Simulation summary

With HSE06 on r2SCAN geometries, we obtain for an In atom (bonded to 5 O; 3.81 Å from the defect) at an O vacancy (charge 0; the missing O was bonded to 2 In and 1 Zn; nearest metals In at 2.0 Å, Zn at 2.1 Å, In at 2.6 Å, In at 2.7 Å and Ga at 3.4 Å) in amorphous In-Ga-Zn oxide (In:Ga:Zn = 3:1:1) (remark: such values missed their lab check, which had only other elements; a learned potential made the glass; it may ionize in a larger cell; the sign means little, as η is near 1) a C_Q(¹¹⁵In) of 245 MHz.
Calculations on CdCl2-type nickel(II) chloride (R-3m, #166) with r2SCAN+rVV10//rev-vdW-DF2 (remark: not checked against measurements; open d shells are described poorly without a U) yield a Δ$_f$G at T = 200 °C, harmonic, referenced to Ni(s) + Cl$_2$(g) at p(Cl$_2$) = 1 bar of -0.882 eV/atom, a Δ$_f$G at T = 300 °C, harmonic, referenced to Ni(s) + Cl$_2$(g) at p(Cl$_2$) = 1 bar of -0.830 eV/atom and a Δ$_f$G at T = 400 °C, harmonic, referenced to Ni(s) + Cl$_2$(g) at p(Cl$_2$) = 1 bar of -0.778 eV/atom.
Calculations on (001)-oriented o-HfO$_2$ (Pca2_1) between two shorted SrVO$_3$(001) electrodes terminated by VO$_2$ planes (8 cation planes thick, cubic perovskite SrVO3 strained to fit the film, abrupt single-domain model, polarization counted from cubic fluorite, planes counted from the interface that the polarization points away from) with r2SCAN+rVV10 (remark: not checked against measurements; the electrode is strained by up to 7.2%; an electrode reconstructed) yield a layer-averaged cation Bader charge (cation layer 7) of 2.67 e and a layer-averaged cation Bader charge (cation layer 8) of 2.64 e.
With B2GP-PLYP-D3(BJ)//ωB97X-D3(BJ), we obtain for the gas-phase electron-impact dissociative ionization e + AlCl(AsH₃) → Al(AsH₃)⁺ + Cl + 2e (remark: not checked against measurements) a thermodynamic threshold energy at 0 K of 10.36 eV.
Calculations on a nearest-neighbor V$_{O}$–Ge$_{Al}$ pair in sapphire (aluminum oxide) (charge -2, spin 1/2, about C1 symmetry, nucleus: O with 4 Al at 1.84 to 2.19 Å, 3.3 Å from the atom with the most spin) with hybrid DFT (HSE06) yield a ¹⁷O A-tensor eigenvalue of smallest magnitude of -38.2 MHz, a principal component of A(¹⁷O) with the second-largest magnitude of -38.3 MHz, a principal component of A(¹⁷O) with the largest absolute value of -51.6 MHz and a core correction A$_{1c}$ to the ¹⁷O Fermi-contact hyperfine coupling of 2.85 MHz.
With r2SCAN-D4//ωB97X-D3(BJ), we obtain for the gas-phase dissociative electron attachment e⁻ + AsH(NMe2) → As(NMe2) + H⁻ (remark: not checked against measurements; a ground state's spin is unsure) a thermodynamic threshold energy at 0 K of 2.22 eV.
Calculations on randomly placed Si vacancies in Rh$_2$Si (Pnma, #62) (defect-to-lattice-site ratio 6.2:100, corresponding to 19% of the silicon positions) with DFT-PBEsol (remark: the perfect host distorts too) yield an RMS atomic displacement from lattice sites of 0.10 Å and a largest principal strain against the perfect crystal at equal volume (in any cell, uncertain by up to 2 points) of 1.0 %.
Calculations on the recoil ejection of NH2 from the surface of Si$_3$N$_4$(10-10) (β phase, NH$_2$ coverage: 4.5 nm⁻², NH coverage: 4.5 nm⁻²) (1.32 nm² cell, 0 K, initial velocity along the outward normal given to the whole NH$_2$ unit, which is anchored by 1 N-Si bond and whose N sits 0.52 Å below the top atom) with DFT (r2SCAN) yield a N–Si bond length to the surface before the recoil of 1.73 Å, a mean N-H bond length within the group (before the kick) of 1.02 Å, a Q$_{Bader}$(group) before recoil of -0.76 e, a QTAIM charge of the kicked N atom prior to the kick of -1.64 e and an average net atomic charge (Bader) per Si atom bonded to it before the recoil is applied of 3.08 e.
With r2SCAN+rVV10, we obtain for In$_2$O$_3$(111) (bixbyite phase, hydroxylated, 3.4 μ-OH/nm²) + 4.5 adsorbed HF/nm² (lateral cell area of 1.78 nm²) (remark: a rebuilt layer, which a real surface needn't reach) a mean net atomic charge (Bader) before modification, surface In that gains 1 added F neighbours of 1.93 e, a mean Bader charge of surface In bonded to 1 added F, after modification of 2.00 e, a ⟨d(In–O)⟩ of the intact back bonds before modification for surface In bonded to 1 of the added F atoms of 2.179 Å and a d$_{bb}$(In–O), mean over intact back bonds, after modification, surface In bonded to 1 added F of 2.190 Å.
With r2SCAN + Boltzmann transport with a constant mean free path, we obtain for LuPtGa (Pnma, #62) (r2SCAN-relaxed structure, b < a < c) (remark: this method missed its lab check; the bands' parts of the mean Hall coefficient nearly cancel, so unequal scattering could change even its sign; so anisotropic that a polycrystal's value can lie far from the mean) a single-band carrier concentration at 295 K from the absolute value of the mean R$_H$ of 10.3 ×10²² cm⁻³ and a Hall mobility per nm of mean free path at 295 K of 0.426 cm²/Vs.
With DFT (r2SCAN), we obtain for the Ga$_{i}$ defect in InGaZnO$_4$ (IGZO) (P2/m, #10) (net charge +3, row-wise ordering of Ga and Zn atoms) (remark: such values missed their lab check, which had only other elements; metastable, as the same atoms form a lower defect) an initial-state Ga 2p core-level shift ΔE$_B$ with respect to the perfect crystal for the atom at 1.3 Å from the defect centre of 1.38 eV, an initial-state Zn 2p core-level shift ΔE$_B$ with respect to the perfect crystal for the atom at 1.3 Å from the defect centre of 2.48 eV, an initial-state Ga 2p core-level shift ΔE$_B$ with respect to the perfect crystal for the atom at 2.8 Å from the defect centre of 1.11 eV, an initial-state Ga 2p core-level shift ΔE$_B$ with respect to the perfect crystal for the atom at 2.9 Å from the defect centre of 0.95 eV, an initial-state In 3d core-level shift ΔE$_B$ with respect to the perfect crystal for the atom at 3.1 Å from the defect centre of 1.06 eV and an initial-state In 3d core-level shift ΔE$_B$ with respect to the perfect crystal for the atom at 3.5 Å from the defect centre of 1.37 eV.
With PBEsol on HSE06 geometries, we obtain for the Fe$_{Si}$ defect in 4H-silicon carbide (P6$_3$mc, #186) (4H polytype, charge +2, spin 1, on the hexagonal site of Si, about C3v symmetry, nucleus: Fe with 4 C at 1.91 Å, part of the defect and with the most spin) (remark: may be spin-contaminated) a spin density integrated over the atom's Voronoi cell of 1.800 electrons.
With PBE0-D3(BJ)//ωB97X-D3(BJ), we obtain for the gas-phase dissociative ionization e⁻ + SnMe2(SiH3) → SnMe(SiH3) + CH3⁺ + 2 e⁻ (remark: not checked against measurements) a thermodynamic threshold energy at 0 K of 11.82 eV.
Calculations on a Ga atom (neighbours O at 1.84, 1.90, 1.99, 2.05 and 2.32 Å; H at 1.95 Å; nearest metal Zn at 2.74 Å; 1.95 Å from the defect) at interstitial H (charge 0; as H on metal; nearest metals Zn at 1.8 Å, Ga at 1.9 Å, Ga at 2.8 Å, Ga at 2.8 Å and Zn at 3.1 Å) in a-In–Ga–Zn–O with cation ratio In:Ga:Zn = 1:3:2 with DFT (r2SCAN) (remark: a learned potential made the glass; this method's Ga and In couplings were 30 to 70% too small in two measured radicals; the isotropic part lacks core polarization; this form is never the stable one in HSE06) yield a ⁶⁹Ga isotropic HFC constant of -210 MHz, a principal value of A(⁶⁹Ga) with the smallest magnitude of -190 MHz, a ⁶⁹Ga hyperfine coupling A$_{yy}$ (intermediate-magnitude principal value) of -216 MHz and a ⁶⁹Ga hyperfine tensor eigenvalue of greatest magnitude of -223 MHz.
With hybrid DFT (HSE06), we obtain for C11b Hf$_2$Cu (structure optimized with r2SCAN) a (ρ₀λ)_a, constant mean free path of 15.7 ×10⁻¹⁶ Ω m², a ρλ along the c axis at constant λ of 26.8 ×10⁻¹⁶ Ω m² and a resistivity scaling figure of merit ρλ (constant-λ approximation, from orientation-averaged σ) of 18.2 ×10⁻¹⁶ Ω m².
Calculations on an In atom (bonded to 6 O at 2.05 to 2.36 Å) in a-In–Ga–Zn–O with cation ratio In:Ga:Zn = 3:1:2 (pristine structure from quench run 2) with HSE06 on r2SCAN geometries (remark: such values missed their lab check, which had only other elements; a learned potential made the glass) yield a C_Q(¹¹⁵In) of -245 MHz.
With r2SCAN+rVV10, we obtain for a surface Ru atom (bonded to 9 Ru, and to N of the adsorbate; 1.2 Å below the adsorbate-free surface's top heavy atom) beside intact adsorbed N2O on Ru(0001) surface with a 1/4 ML p(2×2) oxygen adlayer in hcp hollow sites (adsorbed at a surface density of 0.99 × 10¹⁴ per cm²) (remark: at best metastable, as a reacted form is lower) a shortest Ru-Ru bond distance of 2.60 Å, a d$_{max}$(Ru–Ru) of 2.71 Å and a surface–adsorbate Ru–N bond length of 2.04 Å.
Calculations on As-substituted Ge (Fd-3m, dopant site fraction 3.12%, dopant density 1.4×10²¹ cm⁻³) (periodic arrangement of neutral dopant atoms, undoped bulk r2SCAN cell dimensions, without spin-orbit coupling, E$_{CBM}$ evaluated at L) with LAK on r2SCAN geometries (remark: the same calculation in HSE06 missed its lab check) yield a theoretical Δ(E$_C$ − E$_V$) of the pristine host with the same density n of jellium-compensated electrons of -0.013 eV.
Calculations on benzotriazole adsorbed on amorphous SiO2 with 4.1 Si-CH3 per nm² (intact molecule, surface coverage 0.69 nm^-2) with HSE06-D3//r2SCAN+rVV10 (remark: not checked against measurements; one small patch, and a learned potential made the glass) yield an electronic adsorption energy ΔE$_{ads}$, exothermic negative of -0.94 eV.
With a collision-limit estimate on ωB97M(2)//PBE0-D3(BJ) with Lindemann falloff, we obtain for the gas-phase reaction Al(C2H5)Br2 → AlBr2 + C2H5 (remark: not checked against measurements) a decadic logarithm of the maximum rate coefficient in s⁻¹ at 300 °C in 100 Pa of N$_2$ of -10.3.
With DFT (r2SCAN), we obtain for the Fe$_{i}$ defect in ordered In$_{0.125}$Al$_{0.875}$N (Cm, #8) (alloy with an ordered atomic arrangement) (remark: a lower state may be missing) a number of singly occupied orbitals in the +3 charge state of 1, a number of singly occupied orbitals in the +2 charge state of 0.0, a number of singly occupied orbitals in the +1 charge state of 3, a number of singly occupied orbitals in the 0 charge state of 2, a Fe local moment for q = +3 (PAW sphere) of 0.98 Bohr magnetons and a Fe local moment for q = +1 (PAW sphere) of 2.64 Bohr magnetons.
With r2SCAN+rVV10, we obtain for SiH$_3$(NiPr$_2$) adsorbed on the clean, buckled-dimer Ge(100)-p(2×2) surface (intact molecule, surface coverage 0.78 nm^-2) (remark: this method missed its lab check) an electronic adsorption energy ΔE$_{ads}$, exothermic negative of -0.99 eV.
With transition-state theory with Eckart tunneling on CCSD(T)//ωB97X-D3(BJ), we obtain for the gas-phase reaction between TiF$_4$ and atomic H yielding TiF$_3$ and HF by abstraction (remark: not checked against measurements; its basis overbinds saddles with such heavy atoms, so the barrier is probably too low) a log₁₀ of the second-order rate constant (cm³ molecule⁻¹ s⁻¹) in the infinite-pressure limit at 100 °C of -22.4, a log₁₀ of the second-order rate constant (cm³ molecule⁻¹ s⁻¹) in the infinite-pressure limit at 200 °C of -19.8, a log₁₀ of the second-order rate constant (cm³ molecule⁻¹ s⁻¹) in the infinite-pressure limit at 300 °C of -18.0 and a log₁₀ of the second-order rate constant (cm³ molecule⁻¹ s⁻¹) in the infinite-pressure limit at 400 °C of -16.8.
Calculations on the Σ79 (10 7 3)[-111] symmetric tilt grain boundary in bcc W with DFT (r2SCAN) (remark: not checked against measurements) yield a work of separation relative to the crystal's relaxed free surfaces of 4.88 J/m² and an ideal work of cleavage of the bulk crystal on the GB planes of 7.60 J/m².
With LAK on r2SCAN geometries, we obtain for an O atom (bonded to 2 In and 2 Zn; 3.52 Å from the defect) at interstitial H (charge -1; as a hydroxyl; nearest metals Zn at 2.0 Å, In at 2.4 Å, In at 2.7 Å, In at 2.7 Å and In at 3.0 Å) in amorphous In-Zn oxide (In:Zn = 1:1) (remark: such values missed their lab check; a learned potential made the glass; metals trap two of the electrons, and in HSE06 such forms are almost never as stable as charge +1) a ¹⁷O quadrupole coupling constant (C_Q) of -1.80 MHz.
With r2SCAN+rVV10, we obtain for one NH3 molecule in methyl-terminated OSG (SiCOH) with Me/Si = 1.0 (Si$_{22}$C$_{22}$O$_{33}$H$_{66}$ cell) (at the migration bottleneck of one glass model, centred 1.61 Å from the nearest atom before gas insertion, tightest contact 1.97 Å from guest H to host H) (remark: not checked against measurements; the glass is a bond-switching model; one of the path's saddles is unconfirmed, so the barrier may be too low; a lower path may be missing; the top is approximate, as no saddle converged) a permeation activation energy E$_P$ (maximum along the most favorable pathway through the glass, measured from the free gas) of -0.03 eV, a diffusion activation energy E$_D$ (maximum along the most favourable pathway through the glass, measured from the most stable site) of 0.40 eV and a ZPE-corrected minus uncorrected permeation barrier of 0.07 eV.
With DFT-PBEsol, we obtain for B19 MoRh (Pmma) (remark: not checked against measurements; the lattice has imaginary phonons at 295 K in one or more functionals) an electron-phonon mass enhancement parameter λ of 0.498, a λ$_{tr}$ along the a axis of 0.504, an electron–phonon transport coupling parameter λ$_{tr}$ for current along b of 0.538, a c-axis transport electron–phonon coupling constant of 0.428 and a logarithmic mean phonon energy, ω$_{log}$ of 20.5 meV.
Calculations on the gas-phase reaction CrO2(NEtMe)2 → CrO2(NEtMe) + NEtMe with ωB97M-V//PBE0-D3(BJ) (remark: not checked against measurements; unsure, as CCSD(T) disagrees) yield a bond dissociation enthalpy at 298 K of 205.3 kJ mol⁻¹, a Gibbs energy change on reaction at 298 K and 1 bar of 145 kJ mol⁻¹, a Gibbs energy change on reaction at 500 K and 1 bar of 103 kJ mol⁻¹ and a Gibbs energy change on reaction at 700 K and 1 bar of 61 kJ mol⁻¹.
Calculations on V_O defect in a stack of m-ZrO$_2$(010) sandwiched between TiN(001) electrodes, with added O at an areal density of 5.5 nm⁻² (N = 9.2×10¹³ cm⁻², m-ZrO$_2$ site coordinated to 4 Zr, 7.1 Å from the electrode's outermost plane at interface 1) with LAK (remark: one site in one model; another charge is nearly as low) yield a defect charge state q at the Fermi level of the electrode of 1 e and a Bader charge transfer from defect to electrode, in electrons gained by the electrode of 0.38.
With harmonic transition-state theory on rev-vdW-DF2, we obtain for formation of adsorbed CH$_3$CHCH$_2$ from Ni(CH$_2$CHCH$_2$)* and H*, leaving Ni*, on Al/Ni-terminated NiAl(110) (remark: this method missed its lab check on barriers; the saddle is only one stage's, and another may be higher; DFT didn't follow the whole path) a log10 k$_{fwd}$ (s⁻¹ per site, unit coverages) at 200 °C of -0.4, a log10 k$_{fwd}$ (s⁻¹ per site, unit coverages) at 300 °C of 1.7, a log10 k$_{fwd}$ (s⁻¹ per site, unit coverages) at 400 °C of 3.2 and a log10 of the reverse rate constant in s⁻¹ at 300 °C, per site at unit coverages of 9.0.
With r2SCAN-D4/SMD//B3LYP-D4 with no outer waters, we obtain for the aqueous equilibrium [WO3(OH)]⁻ + C2H5NO2 ⇌ [WO2(C2H4NO2)(OH)2]⁻ (ligand, in any protonation state: glycinate) (remark: not checked against measurements, and ωB97M-V/SMD's mean absolute error on binding constants is 8.1 log units) a common logarithm of the reaction equilibrium constant at 25 °C of 2.5.
Calculations on an F atom (bonded to C, and to Hf of the surface) of intact adsorbed hexafluoroacetylacetone (enol) on amorphous HfO$_2$ bearing 6.7 OH groups per square nanometer (adsorbed at a surface density of 0.84 × 10¹⁴ per cm²) with PBEsol ΔSCF on r2SCAN+rVV10 geometries (remark: not checked against measurements; one small patch, and a learned potential made the glass; at best metastable, as a reacted form is lower; a bond of the surface opens) yield a ΔE$_B$(F 1s) vs. Hhfac(g) (F bound to C, 1.32 Å from its heavy neighbor) of -1.29 eV.